RbK₂CdF₅ (space group #71) by DFT-r2SCAN -> distance to the convex hull 21 meV atom⁻¹, crystal binding energy relative to isolated atoms 3.67 eV atom⁻¹, crystallographic density Dx 3.63 g/cm³
NbOCl₃ (space group #136) by r²SCAN+rVV10 -> heat of formation -1.97 eV atom⁻¹ [lab value: formation enthalpy -879.5 kJ/mol (298 K)]
Mg₈GaSn₂ (space group #12) by DFT-r2SCAN -> Ga 4s orbital occupancy per atom 1.6, mean energy of the filled gallium 4s states measured from the Fermi level -6.76 eV, Ga 4p orbital occupancy per atom 3.9, mean energy of the filled gallium 4p states measured from the Fermi level -2.77 eV, Sn 5s orbital occupancy per atom 1.8, mean energy of the filled tin 5s states measured from the Fermi level -8.00 eV
Ca₃ScSe₄ (space group #65) by DFT-r2SCAN -> Sc 3d orbital occupancy per atom 1.8, mean energy of the filled scandium 3d states measured from the Fermi level -3.19 eV, Se 4p orbital occupancy per atom 5.2, mean energy of the filled selenium 4p states measured from the Fermi level -4.44 eV